Calculations on GaLi2BSe4 (I-4, tetragonal) with LAK yield a calculated min. direct gap of 3.199 eV.
Calculations on Al3Ga2InP6 (P-4m2, tetragonal) (P = 1 GPa) with PBEsol+D3 yield a calculated min. direct gap of 1.512 eV.
Calculations on Cu2SiS2Te (Imm2) (at 4 GPa) with TASK yield a calculated min. direct gap of 1.485 eV.
With HSEsol, we obtain for ordered InP0.2As0.8 (I-4m2, tetragonal) a calculated min. direct gap of 0.407 eV.
With r2SCAN, we obtain for Pb2CdSe3 (P-3m1, trigonal) a calculated min. direct gap of 0.895 eV.
With B1WC, we obtain for Ta2NaKO6 (Fm-3m, cubic) (-4.5% biaxial strain in (001), no Poisson relaxation) a calculated min. direct gap of 3.670 eV.
With GW (G0W0@HSE06), we obtain for BSi2As (I-42d, tetragonal) (+1.5% biaxial strain in (001), no Poisson relaxation) a calculated min. direct gap of 0.794 eV.
With MS1, we obtain for LaYO3 (lanthanum yttrium oxide) (P2_1/m, monoclinic) (same cell size and shape as LaScO3) a calculated min. direct gap of 3.863 eV.
With HSE06, we obtain for Sn2MgS2Se (I4/mmm, tetragonal) (same cell size and shape as MgPb2S2Se) a calculated min. direct gap of 1.163 eV and a median energy of optical transitions of 3.740 eV.
With r2SCAN+D3(BJ), we obtain for BaZrP2O8 (P-3m1) a calculated min. direct gap of 4.618 eV.
With HSE06, we obtain for ScYNaKTe4 (P2/m, monoclinic) a calculated min. direct gap of 1.748 eV.
Calculations on ordered AlP0.2Sb0.8 (Imm2, orthorhombic) with HSE06 yield a calculated min. direct gap of 1.403 eV.